Simulation summary

## orthorhombic Ti2Y2O7 in Cmc21, n-type carriers
r2SCAN+SOC results
maximum S²σ/τ at room temperature: 17 ×10¹⁰ W/(m K² s)
maximum S²σ/τ at 600 K: 24 ×10¹⁰ W/(m K² s)
maximum S²σ/τ at 900 K: 28 ×10¹⁰ W/(m K² s)

## tetragonal Zn2CdMgO4 in I-42m, hole transport
HSE06+SOC results
maximum S²σ/τ at room temperature: 17 ×10¹⁰ W/(m K² s)
maximum S²σ/τ at 600 K: 45 ×10¹⁰ W/(m K² s)
maximum S²σ/τ at 900 K: 64 ×10¹⁰ W/(m K² s)

## orthorhombic Al2SrS4 in Cccm, hole transport
HSE06+SOC results
maximum S²σ/τ at room temperature: 20 ×10¹⁰ W/(m K² s)
maximum S²σ/τ at 600 K: 38 ×10¹⁰ W/(m K² s)
maximum S²σ/τ at 900 K: 49 ×10¹⁰ W/(m K² s)

## rhombohedral KBO2 in R-3c, n-type carriers
r2SCAN+SOC results
maximum S²σ/τ at room temperature: 3.3 ×10¹⁰ W/(m K² s)
maximum S²σ/τ at 600 K: 9.2 ×10¹⁰ W/(m K² s)
maximum S²σ/τ at 900 K: 16 ×10¹⁰ W/(m K² s)

## monoclinic SrBa5Te6 in C2/m, n-type carriers
HSE06+SOC results
maximum S²σ/τ at room temperature: 10 ×10¹⁰ W/(m K² s)
maximum S²σ/τ at 600 K: 26 ×10¹⁰ W/(m K² s)
maximum S²σ/τ at 900 K: 45 ×10¹⁰ W/(m K² s)

## rhombohedral CaPdB2O6 in R-3, hole transport
r2SCAN+SOC results
maximum S²σ/τ at room temperature: 30 ×10¹⁰ W/(m K² s)
maximum S²σ/τ at 600 K: 41 ×10¹⁰ W/(m K² s)
maximum S²σ/τ at 900 K: 46 ×10¹⁰ W/(m K² s)

## monoclinic Ba2GeTe2S2 in P21/m, n-type carriers
r2SCAN+SOC results
remark: The undoped crystal's own electrons and holes change the coefficient by 10 μV/K or more up to 10¹⁸ per cm³ at 900 K, and the second set's often at heavier doping and lower temperature too. Those values hang on the gap, and on giving electrons and holes the same relaxation time. r2SCAN usually makes a gap too narrow. HSE06 gives these bands a gap of 1.49 eV
(PF/τ)_max (300 K, abs(S) ≥ 100 μV/K): 6.5 ×10¹⁰ W/(m K² s)

## rhombohedral Zr7Sr2O16 in R-3, hole transport
HSE06+SOC results
maximum S²σ/τ at room temperature: 6.5 ×10¹⁰ W/(m K² s)
maximum S²σ/τ at 600 K: 12 ×10¹⁰ W/(m K² s)
maximum S²σ/τ at 900 K: 16 ×10¹⁰ W/(m K² s)